Calculated properties

AlGaPd2 (Fm-3m) / r2SCAN meta-GGA / net spin moment: 0.00 μB/atom
RhTe3 (Pnma) / r²SCAN+D4 / product of bulk resistivity and mean free path along the least favourable axis: 140.1 10⁻¹⁶ Ω m² / ratio of the largest to the intermediate principal plasma frequency: 2.8
Be2ZnCl6 (Ccce) / r2SCAN meta-GGA / ε∞: 2.95
In2PdMg2 (P4/mmm), compare: mixture / RPBE / bandgap computed using the RPBE functional: 0.00 eV